Crystal, Method, Remark, Result
P-4m2 AlInAs2 (112) [zincblende (110)] covered by P6_3/mmc Zr3Al3C5 (0001), r2SCAN+rVV10, this method failed a lab check: work of separation, W_sep 1.74 J/m^2
Cmc2_1 Si2N2O (110) covered by R3m InGaZnO4 (11-20), r2SCAN+rVV10, -, W_sep 2.20 J/m^2; minimum distance across the interface d_min 1.63 Å; interface dipole -1.36 eV
Fm-3m UN2 (110) covered by Cc Cu2SiS3 (010), r2SCAN+rVV10, -, W_sep 2.10 J/m^2; minimum distance across the interface d_min 1.74 Å; interface dipole 1.92 eV
C2/m SrBi2O4 (100) covered by Fm-3m Cs2TeCl6 (110), r2SCAN+rVV10, -, W_sep 0.15 J/m^2; minimum distance across the interface d_min 3.33 Å; interface dipole 0.09 eV